Computed values

Crystal & System & Functional & Remark & c-axis longitudinal speed of sound under open-circuit conditions [km/s] \\
\hline
wurtzite Al$_{0.75}$Sc$_{0.25}$N doped with 8.33% Y on the cation sites & zero stress, one Al$_{32}$Sc$_{12}$Y$_4$N$_{48}$ special quasirandom structure (SQS) & DFT-r2SCAN & - & 8.71 \\
w-Al$_{0.75}$Sc$_{0.25}$N with 6.25% O on the anion sublattice and 2.08% compensating vacancies on the cation sublattice & (0001) film, -3% epitaxial strain, one Al$_{35}$Sc$_{12}$N$_{45}$O$_3$ SQS supercell & DFT (LDA) & not checked against measurements & 9.77 \\
wz-AlN:Mg,Si with 16.7% Mg and 16.7% Si as percentages of all cation sites & (0001) film, -1% epitaxial strain, one Al$_{32}$Mg$_8$Si$_8$N$_{48}$ SQS supercell & DFT (LDA) & not checked against measurements & 10.79 \\
wz-GaN:Mg,Ge with 25% Mg and 25% Ge as percentages of all cation sites & zero stress, one Ga$_{24}$Mg$_{12}$Ge$_{12}$N$_{48}$ special quasirandom structure (SQS) & r²SCAN+rVV10 & not checked against measurements & 8.05 \\
wz-Al$_{0.67}$Sc$_{0.33}$N:Mg,Ti with 4.17% Mg and 4.17% Ti as percentages of all cation sites & zero stress, one Al$_{28}$Sc$_{16}$Ti$_2$Mg$_2$N$_{48}$ special quasirandom structure (SQS) & DFT-HSE06 & - & 8.54 \\
wurtzite AlN doped with 33.3% Sc on the cation sites & zero stress, one Al$_{32}$Sc$_{16}$N$_{48}$ special quasirandom structure (SQS) & DFT (LDA) & - & 8.54 \\
wurtzite GaN doped with 8.33% Sc on the cation sites & (0001) film, +2% epitaxial strain, one Ga$_{44}$Sc$_4$N$_{48}$ SQS supercell & r²SCAN+rVV10 & not checked against measurements & 7.59 \\
wurtzite GaN doped with 50% Er on the cation sites & zero stress, one Ga$_{24}$Er$_{24}$N$_{48}$ special quasirandom structure (SQS) & DFT-r2SCAN & not checked against measurements & 5.15 \\
wurtzite Al$_{0.67}$Sc$_{0.33}$N doped with 16.7% La on the cation sites & (0001) film, -2% epitaxial strain, one Al$_{24}$Sc$_{16}$La$_8$N$_{48}$ SQS supercell & r²SCAN+rVV10 & not checked against measurements & 7.51 \\
w-GaN with 6.25% O on the anion sublattice and 2.08% compensating vacancies on the cation sublattice & fully relaxed Ga$_{47}$N$_{45}$O$_3$ supercell & DFT-PBEsol & not checked against measurements & 7.78 \\
wurtzite ZnO with Mg on 50% of the cation sites, with the dopants confined to every second basal plane & stress-free, Zn24Mg24O48 cell & DFT-HSE06 & not checked against measurements & 7.10 \\
wurtzite GaN doped with 41.7% Sc on the cation sites & (0001) film, -1% epitaxial strain, one Ga$_{28}$Sc$_{20}$N$_{48}$ SQS supercell & DFT (LDA) & not checked against measurements & 7.00 \\
wurtzite-phase ZnO & (0001) thin film under -2% biaxial strain & r²SCAN+rVV10 & not checked against measurements & 6.92 \\
wurtzite AlN with Zn on 16.7% of the cation sites and Ti on 16.7% of the cation sites & (0001) film at -2% biaxial strain, one quasi-random Al32Zn8Ti8N48 cell & r²SCAN+rVV10 & not checked against measurements & 9.60 \\
wz-AlN:Ca,Zr with 16.7% Ca and 16.7% Zr as percentages of all cation sites & (0001) film, +1% epitaxial strain, one Al$_{32}$Ca$_8$Zr$_8$N$_{48}$ SQS supercell & DFT (LDA) & not checked against measurements & 7.87 \\
wz-GaN:Zn,Ta with 4.17% Zn and 2.08% Ta as percentages of all cation sites & zero stress, one Ga$_{45}$Zn$_2$TaN$_{48}$ special quasirandom structure (SQS) & DFT-r2SCAN & not checked against measurements & 7.88 \\
wz-Al$_{0.67}$Sc$_{0.33}$N with Si and compensating vacancies on 18.8% and 6.25% of the cation lattice sites, respectively & zero stress, one Al$_{20}$Sc$_{16}$Si$_9$N$_{48}$ special quasirandom structure (SQS) & r²SCAN+rVV10 & - & 8.53 \\
wurtzite Al0.75Sc0.25N with Ga on 33.3% of the cation sites & stress-free, one quasi-random Al20Ga16Sc12N48 cell & DFT-PBEsol & - & 8.05 \\
wz-GaN:Mg,Hf with 16.7% Mg and 16.7% Hf as percentages of all cation sites & (0001) film, -2% epitaxial strain, one Ga$_{32}$Mg$_8$Hf$_8$N$_{48}$ SQS supercell & r²SCAN+rVV10 & not checked against measurements & 6.88 \\
Ti,C-codoped wurtzite AlN with 2.08% of the cation sites occupied by Ti and 2.08% of the anion sites by C & zero stress, one Al$_{47}$TiCN$_{47}$ special quasirandom structure (SQS) & DFT-HSE06 & - & 11.00 \\
wz-GaN:Ca,Ti with 8.33% Ca and 8.33% Ti as percentages of all cation sites & zero stress, one Ga$_{40}$Ca$_4$Ti$_4$N$_{48}$ special quasirandom structure (SQS) & DFT (LDA) & not checked against measurements & 7.49 \\
wurtzite BeO doped with 16.7% Zn on the cation sites & zero stress, one Be$_{40}$Zn$_8$O$_{48}$ special quasirandom structure (SQS) & DFT-r2SCAN & not checked against measurements & 10.46 \\
wurtzite GaN with Ca on 6.25% of the cation sites and compensating vacancies on 2.08% of the N sites & stress-free, one quasi-random Ga45Ca3N47 cell & r²SCAN+rVV10 & not checked against measurements & 7.69 \\
wz-ZnO:Na,Al with 16.7% Na and 16.7% Al as percentages of all cation sites & zero stress, one Zn$_{32}$Na$_8$Al$_8$O$_{48}$ special quasirandom structure (SQS) & r²SCAN+rVV10 & not checked against measurements & 6.20 \\
wz-Zn$_{0.67}$Mg$_{0.33}$O with Al and compensating vacancies on 12.5% and 6.25% of the cation lattice sites, respectively & zero stress, one Zn$_{23}$Mg$_{16}$Al$_6$O$_{48}$ special quasirandom structure (SQS) & DFT (LDA) & not checked against measurements & 6.63 \\
wurtzite AlN with Mg on 16.7% of the cation sites and Ta on 8.33% of the cation sites & (0001) film at +2% biaxial strain, one quasi-random Al36Mg8Ta4N48 cell & DFT-PBEsol & not checked against measurements & 8.15 \\
wurtzite AlN with Ca on 8.33% of the cation sites and Si on 8.33% of the cation sites & stress-free, one quasi-random Al40Ca4Si4N48 cell & DFT (LDA) & - & 10.30 \\
wurtzite Al$_{0.67}$Sc$_{0.33}$N doped with 8.33% B on the cation sites & (0001) film, 0% epitaxial strain, one Al$_{28}$Sc$_{16}$B$_4$N$_{48}$ SQS supercell & DFT-r2SCAN & not checked against measurements & 8.19 \\
wurtzite GaN doped with 33.3% Lu on the cation sites & (0001) film, +1% epitaxial strain, one Ga$_{32}$Lu$_{16}$N$_{48}$ SQS supercell & DFT-PBEsol & not checked against measurements & 5.49 \\
wurtzite ZnO doped with 4.17% Cd on the cation sites & zero stress, one Zn$_{46}$Cd$_2$O$_{48}$ special quasirandom structure (SQS) & DFT (LDA) & not checked against measurements & 6.46 \\
wz-AlN:Zn,Sn with 12.5% Zn and 12.5% Sn as percentages of all cation sites & zero stress, one Al$_{36}$Zn$_6$Sn$_6$N$_{48}$ special quasirandom structure (SQS) & DFT-r2SCAN & - & 9.22 \\
wurtzite Zn0.67Mg0.33O with In on 8.33% of the cation sites and compensating vacancies on 4.17% of the cation sites & stress-free, one quasi-random Zn26Mg16In4O48 cell & DFT (LDA) & not checked against measurements & 5.78 \\